Relaxed structures from a DFT study of an Al vacancy near the interface of pseudomorphic Al0.5Ga0.5N on GaN(0001)

They can include metastable forms and reference structures, such as a clean host or a free molecule. Learned potentials proposed many of the starting structures, and made any amorphous part.

A periodic cell (Al39Ga120N160, net moment 1 μB), relaxed in HSE06:
319
Lattice="12.7344 0 0 0 11.0283 0 0 0 25.6158" pbc="T T T"
N 0.001 1.842 0.73
N 3.18 1.839 0.687
N 6.368 1.84 0.731
N 9.548 1.839 0.686
N 1.588 4.596 0.686
N 4.776 4.597 0.733
N 7.956 4.595 0.686
N 11.144 4.599 0.73
N 3.183 7.356 0.733
N 6.364 7.353 0.675
N 9.552 7.355 0.73
N 12.731 7.353 0.686
N 1.592 10.113 0.731
N 4.772 10.111 0.684
N 7.961 10.113 0.728
N 11.14 10.11 0.686
Ga 4.769 0.918 1.338
Ga 11.137 0.918 1.339
Ga 3.176 3.674 1.341
Ga 9.546 3.675 1.339
Ga 1.585 6.432 1.341
Ga 4.781 6.439 1.349
Ga 7.952 6.433 1.336
Ga 6.361 9.189 1.333
Ga 12.728 9.19 1.34
Ga 1.595 0.924 1.353
Ga 7.963 0.923 1.352
Ga 0.004 3.681 1.353
Ga 6.372 3.679 1.353
Ga 11.147 6.438 1.353
Ga 3.188 9.197 1.352
Ga 9.555 9.196 1.351
N 1.592 0.922 3.307
N 4.772 0.919 3.298
N 7.96 0.921 3.306
N 11.14 0.919 3.298
N 0.001 3.679 3.307
N 3.18 3.676 3.299
N 6.368 3.678 3.307
N 9.548 3.676 3.298
N 1.589 6.433 3.3
N 4.777 6.436 3.304
N 7.955 6.434 3.296
N 11.143 6.435 3.307
N 3.184 9.193 3.306
N 6.364 9.19 3.295
N 9.552 9.193 3.306
N 12.731 9.19 3.299
Ga 3.184 1.84 3.938
Ga 6.365 1.838 3.934
Ga 9.551 1.84 3.937
Ga 12.732 1.839 3.935
Ga 1.592 4.597 3.939
Ga 4.774 4.596 3.934
Ga 7.959 4.597 3.937
Ga 11.141 4.596 3.935
Ga 0 7.354 3.938
Ga 3.182 7.353 3.934
Ga 6.367 7.354 3.936
Ga 9.548 7.353 3.933
Ga 1.59 10.11 3.934
Ga 4.776 10.111 3.936
Ga 7.957 10.11 3.933
Ga 11.142 10.111 3.937
N 3.183 1.839 5.894
N 6.366 1.839 5.892
N 9.55 1.839 5.894
N 12.733 1.839 5.892
N 1.591 4.596 5.895
N 4.774 4.596 5.892
N 7.958 4.596 5.894
N 11.141 4.596 5.893
N -0.001 7.353 5.894
N 3.183 7.352 5.892
N 6.367 7.353 5.893
N 9.549 7.352 5.891
N 1.591 10.11 5.892
N 4.775 10.11 5.893
N 7.957 10.109 5.891
N 11.142 10.11 5.894
Ga 1.59 0.919 6.527
Ga 4.775 0.919 6.526
Ga 7.958 0.919 6.526
Ga 11.142 0.92 6.527
Ga 3.183 3.677 6.527
Ga 6.366 3.676 6.527
Ga 9.55 3.677 6.527
Ga 12.733 3.676 6.527
Ga 1.591 6.434 6.527
Ga 4.774 6.434 6.527
Ga 7.958 6.434 6.527
Ga 11.141 6.434 6.527
Ga -0.001 9.191 6.526
Ga 3.183 9.19 6.526
Ga 6.367 9.191 6.526
Ga 9.549 9.191 6.526
N 1.59 0.919 8.485
N 4.774 0.919 8.482
N 7.958 0.918 8.484
N 11.142 0.919 8.483
N 3.183 3.676 8.483
N 6.366 3.676 8.486
N 9.55 3.676 8.483
N 12.733 3.676 8.485
N 1.591 6.433 8.483
N 4.774 6.433 8.485
N 7.958 6.433 8.483
N 11.141 6.433 8.485
N -0.001 9.191 8.482
N 3.182 9.19 8.485
N 6.366 9.19 8.482
N 9.549 9.19 8.485
Ga 3.184 1.838 9.116
Ga 6.365 1.836 9.118
Ga 9.55 1.838 9.116
Ga 12.732 1.837 9.119
Ga 1.592 4.595 9.116
Ga 4.773 4.595 9.12
Ga 7.959 4.596 9.117
Ga 11.14 4.594 9.119
Ga 0 7.353 9.115
Ga 3.182 7.351 9.119
Ga 6.367 7.353 9.117
Ga 9.548 7.352 9.119
Ga 1.589 10.109 9.118
Ga 4.776 10.11 9.116
Ga 7.957 10.108 9.118
Ga 11.143 10.11 9.116
N 3.185 1.838 11.072
N 6.364 1.834 11.075
N 9.552 1.838 11.072
N 12.731 1.836 11.078
N 1.592 4.595 11.071
N 4.772 4.593 11.079
N 7.961 4.596 11.073
N 11.14 4.593 11.077
N 3.181 7.35 11.079
N 0.001 7.353 11.071
N 6.369 7.353 11.073
N 9.547 7.35 11.078
N 1.588 10.108 11.076
N 4.777 10.11 11.07
N 7.955 10.107 11.076
N 11.144 10.11 11.071
Ga 1.593 0.919 11.705
Ga 4.773 0.916 11.717
Ga 7.959 0.918 11.706
Ga 11.139 0.917 11.716
Ga 0.001 3.676 11.705
Ga 3.179 3.672 11.714
Ga 6.369 3.673 11.701
Ga 9.549 3.673 11.714
Ga 1.587 6.431 11.713
Ga 4.777 6.434 11.706
Ga 7.955 6.431 11.717
Ga 11.144 6.433 11.703
Ga 3.185 9.193 11.702
Ga 6.364 9.189 11.717
Ga 9.551 9.192 11.703
Ga 12.731 9.189 11.715
N 1.621 0.936 13.659
N 4.745 0.899 13.681
N 7.989 0.935 13.658
N 11.113 0.901 13.682
N 0.03 3.694 13.66
N 3.15 3.655 13.68
N 6.398 3.687 13.653
N 9.522 3.656 13.68
N 1.559 6.414 13.679
N 7.928 6.415 13.686
N 11.175 6.449 13.656
N 4.806 6.45 13.664
N 3.213 9.21 13.653
N 6.337 9.171 13.68
N 9.582 9.21 13.654
N 12.704 9.172 13.681
Ga 0.002 1.839 14.278
Al 3.183 1.833 14.265
Ga 6.369 1.833 14.281
Al 9.548 1.834 14.264
Al 1.59 4.594 14.264
Ga 4.778 4.587 14.265
Al 7.957 4.588 14.257
Ga 11.144 4.596 14.277
Ga 3.179 7.358 14.265
Al 6.367 7.357 14.267
Ga 9.558 7.358 14.269
Al 12.733 7.352 14.262
Ga 1.594 10.111 14.278
Al 4.775 10.106 14.27
Ga 7.96 10.108 14.286
Al 11.141 10.108 14.264
N 3.15 1.817 16.16
N 6.395 1.847 16.239
N 9.52 1.817 16.158
N 0.029 1.858 16.236
N 1.56 4.579 16.162
N 4.805 4.6 16.221
N 7.925 4.566 16.15
N 11.17 4.613 16.237
N 6.337 7.333 16.173
N 12.703 7.335 16.158
N 3.206 7.375 16.22
N 9.586 7.375 16.223
N 1.618 10.127 16.236
N 4.738 10.086 16.155
N 7.994 10.123 16.23
N 11.114 10.092 16.16
Al 4.778 6.435 16.736
Al 1.596 0.923 16.799
Ga 4.764 0.901 16.813
Al 7.966 0.913 16.808
Ga 11.134 0.914 16.802
Al 0.005 3.681 16.8
Ga 3.174 3.665 16.8
Al 6.373 3.671 16.794
Ga 9.542 3.665 16.8
Ga 1.582 6.432 16.8
Ga 7.948 6.431 16.759
Al 11.148 6.439 16.795
Al 3.192 9.198 16.798
Al 9.554 9.198 16.797
Ga 12.725 9.187 16.804
Ga 6.357 9.185 16.878
N 4.55 6.298 18.611
N 1.617 0.941 18.695
N 8.013 0.961 18.699
N 0.035 3.699 18.697
N 6.4 3.685 18.697
N 8.2 6.253 18.675
N 11.195 6.456 18.693
N 3.209 9.22 18.697
N 9.594 9.222 18.695
N 4.719 0.925 18.77
N 11.121 0.9 18.764
N 3.135 3.648 18.764
N 9.542 3.64 18.764
N 1.547 6.42 18.764
N 12.703 9.176 18.767
N 6.332 9.329 18.754
Ga 0.008 1.847 19.334
Al 3.164 1.832 19.336
Ga 6.374 1.813 19.328
Al 9.558 1.823 19.336
Al 1.583 4.598 19.333
Ga 11.155 4.604 19.333
Ga 9.609 7.4 19.347
Al 12.73 7.358 19.334
Ga 1.596 10.123 19.335
Al 4.785 10.109 19.333
Ga 7.943 10.106 19.327
Al 11.14 10.113 19.334
Ga 4.782 4.531 19.36
Al 7.964 4.507 19.357
Ga 3.148 7.4 19.355
N 3.139 1.821 21.232
N 9.523 1.821 21.232
N 1.554 4.58 21.229
N 7.924 4.563 21.236
N 12.698 7.338 21.229
N 4.727 10.103 21.237
N 11.109 10.092 21.23
N 0.029 1.86 21.299
N 6.396 1.857 21.298
N 4.8 4.601 21.306
N 11.173 4.618 21.298
N 3.203 7.376 21.304
N 9.591 7.378 21.299
N 1.619 10.13 21.3
N 8.001 10.14 21.303
N 6.332 7.331 21.487
Ga 6.359 9.237 21.843
Al 1.592 0.923 21.871
Ga 4.759 0.921 21.866
Al 7.968 0.928 21.866
Ga 11.136 0.914 21.869
Al 0.004 3.681 21.868
Ga 3.158 3.663 21.874
Al 6.37 3.672 21.88
Ga 9.553 3.664 21.873
Ga 1.569 6.429 21.872
Al 4.727 6.409 21.882
Ga 7.994 6.406 21.865
Al 11.155 6.439 21.871
Al 3.188 9.204 21.875
Al 9.555 9.205 21.872
Ga 12.724 9.19 21.868
N 1.624 0.942 23.766
N 4.739 0.906 23.828
N 7.995 0.946 23.764
N 11.109 0.901 23.828
N 0.034 3.699 23.764
N 3.146 3.658 23.83
N 6.401 3.698 23.77
N 9.519 3.658 23.829
N 1.554 6.416 23.828
N 4.798 6.449 23.773
N 7.933 6.411 23.829
N 11.178 6.456 23.765
N 3.215 9.213 23.769
N 6.332 9.182 23.825
N 9.587 9.213 23.767
N 12.7 9.173 23.828
Ga 0.004 1.844 24.394
Al 3.177 1.837 24.405
Ga 6.372 1.84 24.395
Al 9.548 1.837 24.404
Al 1.585 4.595 24.405
Ga 4.778 4.593 24.402
Al 7.956 4.59 24.406
Ga 11.149 4.601 24.395
Ga 3.18 7.362 24.4
Al 6.363 7.356 24.388
Ga 9.56 7.361 24.397
Al 12.729 7.354 24.405
Ga 1.594 10.116 24.396
Al 4.77 10.113 24.401
Ga 7.965 10.117 24.391
Al 11.139 10.11 24.404

A periodic cell (Al39Ga120N160, charge -1, net moment 2 μB), relaxed in HSE06:
319
Lattice="12.7344 0 0 0 11.0283 0 0 0 25.6158" pbc="T T T"
N 0.002 1.841 0.729
N 3.181 1.838 0.686
N 6.369 1.839 0.728
N 9.55 1.837 0.683
N 1.59 4.595 0.685
N 4.777 4.595 0.731
N 7.957 4.593 0.68
N 11.146 4.597 0.727
N 3.184 7.355 0.732
N 6.365 7.351 0.669
N 9.554 7.354 0.724
N 12.733 7.352 0.685
N 1.593 10.112 0.731
N 4.772 10.109 0.682
N 7.962 10.111 0.724
N 11.141 10.108 0.684
Ga 1.596 0.923 1.348
Ga 4.771 0.917 1.331
Ga 7.964 0.921 1.343
Ga 11.137 0.916 1.332
Ga 0.004 3.68 1.347
Ga 3.178 3.674 1.335
Ga 6.374 3.678 1.345
Ga 9.546 3.674 1.33
Ga 1.586 6.431 1.335
Ga 4.783 6.438 1.341
Ga 7.953 6.431 1.323
Ga 11.146 6.437 1.344
Ga 3.189 9.195 1.347
Ga 6.363 9.186 1.324
Ga 9.555 9.193 1.342
Ga 12.729 9.188 1.334
N 1.593 0.92 3.305
N 4.773 0.918 3.295
N 7.96 0.92 3.302
N 11.14 0.918 3.295
N 0.002 3.678 3.304
N 3.181 3.675 3.297
N 6.369 3.677 3.303
N 9.549 3.675 3.294
N 1.589 6.432 3.297
N 4.777 6.435 3.3
N 7.956 6.432 3.29
N 11.144 6.434 3.303
N 3.185 9.192 3.304
N 6.365 9.189 3.29
N 9.552 9.191 3.301
N 12.732 9.189 3.296
Ga 3.185 1.839 3.934
Ga 6.366 1.838 3.929
Ga 9.551 1.839 3.932
Ga 12.733 1.838 3.93
Ga 1.592 4.596 3.935
Ga 4.775 4.595 3.928
Ga 7.96 4.597 3.93
Ga 11.141 4.595 3.929
Ga 0 7.353 3.934
Ga 3.183 7.352 3.929
Ga 6.368 7.353 3.93
Ga 9.549 7.352 3.927
Ga 1.591 10.109 3.931
Ga 4.777 10.11 3.931
Ga 7.957 10.108 3.926
Ga 11.142 10.11 3.932
N -0.001 1.838 5.889
N 3.183 1.838 5.891
N 6.366 1.838 5.888
N 9.55 1.838 5.89
N 1.591 4.595 5.892
N 4.774 4.595 5.888
N 7.959 4.596 5.889
N 11.142 4.595 5.888
N 0 7.352 5.891
N 3.183 7.352 5.888
N 6.367 7.352 5.888
N 9.55 7.352 5.887
N 1.591 10.109 5.89
N 4.775 10.109 5.889
N 7.958 10.109 5.886
N 11.142 10.11 5.89
Ga 1.591 0.919 6.525
Ga 4.775 0.919 6.524
Ga 7.958 0.918 6.523
Ga 11.142 0.919 6.525
Ga 3.184 3.676 6.526
Ga 6.366 3.676 6.524
Ga 9.55 3.676 6.524
Ga 12.733 3.676 6.525
Ga 1.592 6.434 6.526
Ga 4.775 6.433 6.524
Ga 7.959 6.433 6.524
Ga 11.141 6.433 6.524
Ga -0.001 9.191 6.525
Ga 3.183 9.19 6.525
Ga 6.367 9.19 6.524
Ga 9.549 9.19 6.523
N 1.59 0.919 8.483
N 4.774 0.919 8.479
N 7.958 0.918 8.48
N 11.142 0.919 8.48
N 3.183 3.676 8.481
N 6.366 3.676 8.481
N 9.55 3.676 8.479
N 12.733 3.676 8.483
N 1.591 6.433 8.481
N 4.774 6.433 8.482
N 7.958 6.433 8.478
N 11.141 6.433 8.481
N -0.001 9.19 8.48
N 3.182 9.19 8.482
N 6.366 9.19 8.478
N 9.549 9.19 8.481
Ga 3.184 1.838 9.118
Ga 6.365 1.837 9.119
Ga 9.55 1.838 9.118
Ga 12.732 1.837 9.121
Ga 1.591 4.595 9.118
Ga 4.774 4.595 9.121
Ga 7.959 4.596 9.117
Ga 11.14 4.594 9.121
Ga -0.001 7.353 9.118
Ga 3.182 7.351 9.121
Ga 6.368 7.353 9.117
Ga 9.548 7.351 9.12
Ga 1.589 10.108 9.12
Ga 4.776 10.11 9.117
Ga 7.957 10.108 9.12
Ga 11.142 10.11 9.117
N 3.185 1.838 11.07
N 6.364 1.835 11.073
N 9.552 1.839 11.07
N 12.73 1.837 11.077
N 1.592 4.596 11.07
N 4.772 4.594 11.077
N 7.96 4.596 11.069
N 11.139 4.593 11.076
N 3.181 7.35 11.077
N 0 7.353 11.07
N 6.369 7.353 11.068
N 9.547 7.35 11.074
N 1.587 10.108 11.075
N 4.777 10.11 11.068
N 7.955 10.107 11.073
N 11.143 10.111 11.069
Ga 1.592 0.92 11.71
Ga 4.773 0.917 11.721
Ga 7.959 0.918 11.711
Ga 11.138 0.917 11.721
Ga -0.001 3.678 11.711
Ga 3.179 3.674 11.719
Ga 6.37 3.675 11.708
Ga 9.547 3.674 11.722
Ga 1.587 6.431 11.719
Ga 4.779 6.435 11.713
Ga 7.955 6.432 11.723
Ga 11.141 6.434 11.711
Ga 3.185 9.193 11.706
Ga 6.365 9.188 11.723
Ga 9.55 9.19 11.71
Ga 12.73 9.189 11.72
N 1.62 0.937 13.659
N 4.744 0.902 13.68
N 7.989 0.936 13.657
N 11.111 0.901 13.682
N 0.029 3.695 13.661
N 3.15 3.657 13.68
N 6.399 3.69 13.653
N 9.52 3.658 13.681
N 1.558 6.415 13.68
N 7.928 6.415 13.679
N 4.808 6.452 13.663
N 11.171 6.45 13.657
N 3.212 9.211 13.652
N 6.337 9.172 13.679
N 9.581 9.208 13.653
N 12.703 9.173 13.681
Ga 0 1.84 14.286
Al 3.183 1.835 14.272
Ga 6.371 1.836 14.29
Al 9.546 1.837 14.274
Al 1.589 4.595 14.271
Ga 4.781 4.59 14.276
Al 7.956 4.596 14.277
Ga 11.14 4.598 14.29
Ga 3.183 7.358 14.275
Al 6.374 7.356 14.286
Ga 9.549 7.354 14.295
Al 12.729 7.351 14.27
Ga 1.593 10.111 14.285
Al 4.776 10.106 14.276
Ga 7.96 10.108 14.295
Al 11.137 10.107 14.271
N 3.148 1.821 16.162
N 6.394 1.846 16.241
N 9.52 1.817 16.161
N 0.027 1.859 16.24
N 1.56 4.58 16.165
N 4.806 4.602 16.225
N 7.922 4.565 16.155
N 11.169 4.614 16.242
N 6.34 7.335 16.173
N 12.702 7.335 16.161
N 3.207 7.376 16.224
N 9.583 7.375 16.231
N 1.616 10.129 16.238
N 4.732 10.09 16.153
N 7.995 10.123 16.231
N 11.113 10.092 16.163
Al 1.596 0.926 16.805
Ga 4.766 0.902 16.821
Al 7.967 0.91 16.816
Ga 11.129 0.913 16.812
Al 0.002 3.684 16.809
Ga 3.177 3.671 16.809
Al 6.38 3.674 16.806
Ga 9.532 3.672 16.823
Ga 1.582 6.435 16.809
Al 4.792 6.441 16.752
Al 11.139 6.442 16.815
Al 3.193 9.2 16.803
Al 9.551 9.19 16.81
Ga 12.722 9.186 16.81
Ga 7.943 6.427 16.888
Ga 6.356 9.178 16.888
N 4.557 6.307 18.619
N 1.617 0.944 18.7
N 8.018 0.958 18.704
N 0.039 3.699 18.702
N 6.41 3.68 18.702
N 8.098 6.293 18.747
N 11.212 6.458 18.702
N 3.206 9.228 18.701
N 9.592 9.211 18.702
N 6.314 9.377 18.747
N 4.712 0.943 18.775
N 11.124 0.889 18.771
N 9.552 3.616 18.776
N 3.139 3.657 18.77
N 1.555 6.426 18.771
N 12.706 9.176 18.771
Ga 0.003 1.848 19.334
Al 3.162 1.844 19.338
Ga 6.383 1.822 19.326
Al 9.56 1.821 19.339
Al 1.585 4.603 19.334
Al 7.981 4.585 19.329
Ga 11.144 4.611 19.326
Ga 9.533 7.341 19.32
Al 12.727 7.355 19.336
Ga 1.593 10.125 19.335
Al 4.779 10.13 19.331
Ga 7.942 10.095 19.32
Al 11.131 10.097 19.335
Ga 4.804 4.543 19.354
Ga 3.159 7.404 19.357
N 3.138 1.824 21.236
N 9.527 1.812 21.239
N 1.557 4.581 21.233
N 7.933 4.551 21.239
N 12.705 7.338 21.235
N 4.723 10.107 21.239
N 11.112 10.088 21.234
N 0.031 1.859 21.303
N 6.398 1.852 21.302
N 4.804 4.6 21.308
N 11.177 4.616 21.301
N 3.205 7.378 21.309
N 9.598 7.374 21.304
N 1.62 10.131 21.305
N 8.002 10.136 21.304
N 6.33 7.33 21.494
Ga 7.993 6.403 21.825
Ga 6.359 9.233 21.826
Al 1.593 0.924 21.869
Ga 4.762 0.923 21.862
Al 7.97 0.922 21.86
Ga 11.136 0.909 21.865
Al 0.003 3.682 21.863
Ga 3.164 3.666 21.868
Al 6.382 3.672 21.868
Ga 9.551 3.662 21.861
Ga 1.572 6.43 21.869
Al 4.732 6.408 21.876
Al 11.151 6.439 21.86
Al 3.189 9.204 21.873
Al 9.555 9.192 21.86
Ga 12.724 9.188 21.865
N 1.626 0.94 23.768
N 4.739 0.905 23.829
N 7.996 0.943 23.765
N 11.112 0.898 23.83
N 0.037 3.697 23.764
N 3.147 3.657 23.831
N 6.402 3.695 23.768
N 9.523 3.654 23.829
N 1.557 6.414 23.831
N 4.797 6.446 23.773
N 7.934 6.408 23.82
N 11.182 6.453 23.764
N 3.216 9.212 23.771
N 6.332 9.181 23.821
N 9.589 9.212 23.765
N 12.701 9.171 23.83
Ga 0.005 1.843 24.389
Al 3.179 1.836 24.399
Ga 6.374 1.84 24.387
Al 9.549 1.836 24.396
Al 1.587 4.594 24.4
Ga 4.782 4.591 24.393
Al 7.96 4.592 24.391
Ga 11.149 4.6 24.386
Ga 3.183 7.36 24.395
Al 6.368 7.353 24.373
Ga 9.557 7.355 24.379
Al 12.729 7.351 24.399
Ga 1.595 10.114 24.391
Al 4.773 10.111 24.393
Ga 7.965 10.113 24.379
Al 11.139 10.107 24.397

A periodic cell (Al39Ga120N160, charge -2, net moment 1 μB), relaxed in HSE06:
319
Lattice="12.7344 0 0 0 11.0283 0 0 0 25.6158" pbc="T T T"
N 6.361 7.349 0.636
N -0.001 1.84 0.734
N 3.176 1.836 0.692
N 6.367 1.835 0.733
N 9.549 1.835 0.688
N 1.586 4.594 0.692
N 4.774 4.586 0.744
N 7.956 4.584 0.69
N 11.143 4.596 0.732
N 3.174 7.356 0.746
N 9.556 7.355 0.732
N 12.729 7.351 0.691
N 1.588 10.111 0.736
N 4.763 10.112 0.691
N 7.964 10.112 0.732
N 11.14 10.108 0.688
Ga 1.593 0.921 1.347
Ga 4.769 0.915 1.33
Ga 7.962 0.918 1.341
Ga 11.135 0.914 1.33
Ga 0.001 3.679 1.345
Ga 3.175 3.672 1.335
Ga 6.372 3.674 1.344
Ga 9.543 3.672 1.328
Ga 1.582 6.43 1.336
Ga 4.788 6.441 1.318
Ga 7.941 6.435 1.296
Ga 11.141 6.436 1.343
Ga 3.185 9.195 1.347
Ga 6.36 9.174 1.297
Ga 9.552 9.191 1.339
Ga 12.726 9.186 1.332
N 1.591 0.92 3.308
N 4.771 0.918 3.299
N 7.959 0.92 3.305
N 11.139 0.917 3.298
N -0.001 3.676 3.307
N 3.177 3.674 3.302
N 6.368 3.675 3.307
N 9.548 3.674 3.297
N 1.586 6.43 3.302
N 4.776 6.435 3.293
N 7.953 6.432 3.281
N 11.143 6.433 3.306
N 3.182 9.192 3.309
N 6.363 9.187 3.281
N 9.552 9.191 3.304
N 12.73 9.188 3.3
Ga 3.183 1.837 3.932
Ga 6.365 1.837 3.926
Ga 9.549 1.838 3.929
Ga 12.731 1.837 3.928
Ga 1.59 4.595 3.933
Ga 4.774 4.597 3.92
Ga 7.958 4.599 3.921
Ga 11.139 4.594 3.927
Ga 3.184 7.35 3.921
Ga 9.543 7.35 3.917
Ga 6.367 7.352 3.917
Ga 12.732 7.352 3.932
Ga 1.589 10.108 3.929
Ga 4.778 10.107 3.923
Ga 7.953 10.105 3.917
Ga 11.14 10.109 3.93
N 3.182 1.838 5.893
N 6.366 1.838 5.889
N 9.55 1.838 5.89
N 12.733 1.838 5.89
N 1.59 4.595 5.894
N 4.774 4.595 5.885
N 7.959 4.596 5.886
N 11.141 4.594 5.889
N -0.001 7.352 5.892
N 3.183 7.351 5.886
N 6.366 7.352 5.883
N 9.549 7.351 5.883
N 1.59 10.109 5.891
N 4.775 10.109 5.887
N 7.957 10.108 5.883
N 11.142 10.11 5.891
Ga 1.59 0.919 6.523
Ga 4.775 0.918 6.52
Ga 7.957 0.917 6.518
Ga 11.141 0.919 6.522
Ga 3.184 3.677 6.522
Ga 6.366 3.677 6.518
Ga 9.549 3.677 6.52
Ga 12.732 3.676 6.524
Ga 1.592 6.434 6.522
Ga 4.775 6.433 6.518
Ga 7.957 6.434 6.517
Ga 11.139 6.433 6.52
Ga 3.183 9.189 6.519
Ga 6.367 9.189 6.517
Ga 9.548 9.189 6.517
Ga 12.733 9.19 6.523
N 1.59 0.92 8.482
N 4.774 0.919 8.476
N 7.959 0.919 8.477
N 11.143 0.92 8.478
N -0.001 3.676 8.482
N 3.183 3.677 8.478
N 6.366 3.677 8.477
N 9.55 3.676 8.476
N 1.592 6.433 8.478
N 4.775 6.433 8.477
N 7.959 6.434 8.474
N 11.142 6.433 8.479
N 0 9.191 8.478
N 3.183 9.19 8.479
N 6.367 9.19 8.474
N 9.55 9.19 8.477
Ga 3.185 1.839 9.115
Ga 6.366 1.837 9.114
Ga 9.551 1.839 9.114
Ga 12.732 1.838 9.121
Ga 1.592 4.596 9.116
Ga 4.774 4.595 9.117
Ga 7.96 4.596 9.113
Ga 11.14 4.595 9.118
Ga 0 7.353 9.115
Ga 3.183 7.351 9.117
Ga 6.368 7.353 9.113
Ga 9.549 7.352 9.116
Ga 1.59 10.109 9.117
Ga 4.777 10.11 9.113
Ga 7.957 10.108 9.116
Ga 11.143 10.11 9.114
N 3.186 1.84 11.067
N 6.365 1.836 11.067
N 9.554 1.84 11.065
N 12.732 1.838 11.076
N 1.593 4.597 11.068
N 4.773 4.595 11.072
N 7.962 4.597 11.064
N 11.141 4.594 11.072
N 0.003 7.355 11.066
N 3.182 7.35 11.072
N 6.37 7.354 11.063
N 9.549 7.351 11.069
N 1.589 10.11 11.072
N 4.779 10.112 11.064
N 7.957 10.109 11.068
N 11.146 10.112 11.065
Ga 1.594 0.921 11.711
Ga 4.775 0.919 11.719
Ga 7.961 0.92 11.708
Ga 11.139 0.918 11.721
Ga 0.001 3.679 11.713
Ga 3.181 3.675 11.72
Ga 6.371 3.675 11.705
Ga 9.549 3.675 11.72
Ga 1.589 6.433 11.719
Ga 4.781 6.436 11.71
Ga 7.957 6.433 11.72
Ga 11.144 6.435 11.709
Ga 3.186 9.193 11.704
Ga 6.367 9.189 11.72
Ga 9.553 9.192 11.706
Ga 12.732 9.19 11.72
N 6.4 3.69 13.646
N 3.213 9.211 13.646
N 9.586 9.211 13.644
N 1.623 0.939 13.658
N 4.746 0.905 13.675
N 7.991 0.94 13.65
N 11.114 0.903 13.68
N 0.032 3.697 13.66
N 3.152 3.659 13.678
N 9.524 3.659 13.675
N 1.562 6.416 13.677
N 7.931 6.416 13.672
N 4.811 6.453 13.657
N 11.177 6.451 13.652
N 6.339 9.174 13.672
N 12.706 9.174 13.679
Ga 0.003 1.842 14.291
Al 3.186 1.837 14.276
Ga 6.373 1.838 14.293
Al 9.548 1.839 14.276
Al 1.592 4.597 14.276
Ga 4.784 4.592 14.278
Al 7.958 4.595 14.274
Ga 11.143 4.6 14.294
Ga 3.186 7.36 14.277
Al 6.377 7.357 14.284
Ga 9.555 7.357 14.291
Al 12.732 7.352 14.274
Ga 1.597 10.112 14.289
Al 4.777 10.109 14.273
Ga 7.966 10.111 14.291
Al 11.14 10.108 14.274
N 7.924 4.56 16.144
N 4.729 10.095 16.143
N 3.151 1.824 16.162
N 6.397 1.847 16.24
N 9.523 1.819 16.16
N 0.03 1.861 16.241
N 1.563 4.583 16.166
N 4.81 4.605 16.222
N 11.172 4.616 16.241
N 6.345 7.338 16.165
N 12.708 7.337 16.16
N 3.212 7.378 16.221
N 9.593 7.381 16.218
N 1.619 10.131 16.239
N 8.005 10.128 16.218
N 11.118 10.095 16.161
Al 1.6 0.928 16.811
Ga 4.769 0.901 16.83
Al 7.97 0.91 16.823
Ga 11.13 0.915 16.819
Al 0.005 3.688 16.816
Ga 3.182 3.674 16.82
Al 6.384 3.676 16.812
Ga 9.531 3.675 16.831
Ga 1.588 6.438 16.82
Al 4.8 6.446 16.756
Al 11.141 6.446 16.823
Al 3.198 9.202 16.809
Al 9.555 9.191 16.813
Ga 12.725 9.187 16.818
Ga 7.955 6.426 16.879
Ga 6.361 9.188 16.879
N 4.551 6.303 18.616
N 1.619 0.946 18.703
N 8.023 0.965 18.705
N 0.042 3.701 18.706
N 6.41 3.684 18.702
N 8.133 6.276 18.715
N 11.222 6.461 18.703
N 3.21 9.227 18.702
N 9.595 9.212 18.699
N 6.317 9.416 18.715
N 11.128 0.889 18.774
N 4.71 0.951 18.778
N 9.559 3.613 18.778
N 3.141 3.661 18.775
N 1.561 6.428 18.776
N 12.71 9.177 18.774
Ga 0.005 1.849 19.342
Al 3.164 1.849 19.348
Ga 6.386 1.825 19.333
Al 9.561 1.821 19.348
Al 1.589 4.606 19.344
Al 7.984 4.592 19.337
Ga 11.144 4.615 19.332
Ga 9.528 7.34 19.33
Al 12.732 7.355 19.346
Ga 1.6 10.124 19.344
Al 4.788 10.131 19.338
Ga 7.937 10.092 19.33
Al 11.13 10.095 19.341
Ga 4.811 4.553 19.376
Ga 3.173 7.404 19.379
N 3.137 1.824 21.244
N 9.526 1.812 21.246
N 1.556 4.581 21.24
N 7.932 4.552 21.241
N 12.703 7.336 21.242
N 4.723 10.106 21.241
N 11.111 10.088 21.239
N 0.03 1.858 21.308
N 6.398 1.853 21.307
N 4.802 4.6 21.321
N 11.176 4.615 21.305
N 3.203 7.376 21.323
N 9.593 7.372 21.306
N 1.619 10.131 21.311
N 7.998 10.133 21.306
N 6.314 7.322 21.535
Ga 7.925 6.438 21.817
Ga 6.355 9.158 21.818
Al 1.594 0.924 21.873
Ga 4.766 0.913 21.865
Al 7.965 0.912 21.863
Ga 11.132 0.908 21.869
Al 0.002 3.684 21.867
Ga 3.171 3.672 21.876
Al 6.382 3.679 21.873
Ga 9.54 3.67 21.864
Ga 1.579 6.433 21.876
Al 4.789 6.44 21.893
Al 11.139 6.441 21.863
Al 3.197 9.201 21.879
Al 9.545 9.186 21.86
Ga 12.723 9.185 21.869
N 1.621 0.937 23.774
N 4.733 0.909 23.836
N 7.996 0.946 23.77
N 11.111 0.896 23.836
N 3.137 3.649 23.84
N 9.524 3.649 23.835
N 0.033 3.694 23.77
N 6.399 3.695 23.777
N 1.545 6.412 23.84
N 4.753 6.421 23.81
N 7.959 6.39 23.845
N 11.182 6.452 23.769
N 3.213 9.211 23.78
N 6.329 9.213 23.846
N 9.586 9.211 23.769
N 12.699 9.17 23.836
Al 6.361 7.349 24.271
Ga 0.002 1.841 24.389
Al 3.175 1.834 24.401
Ga 6.372 1.84 24.384
Al 9.547 1.834 24.395
Al 1.584 4.593 24.401
Ga 4.771 4.588 24.4
Al 7.961 4.594 24.394
Ga 11.144 4.6 24.384
Ga 9.549 7.348 24.378
Al 12.724 7.349 24.4
Ga 3.176 7.352 24.402
Ga 1.594 10.11 24.391
Al 4.776 10.113 24.396
Ga 7.955 10.112 24.378
Al 11.133 10.103 24.396
